crystal	symmetry	theory	lowest optical phonon at the zone centre (negative if imaginary) [cm⁻¹]
tetragonal TiRh4Al3	I4/mmm, no. 139	MACE-MPA-0 (machine-learned potential)	111.5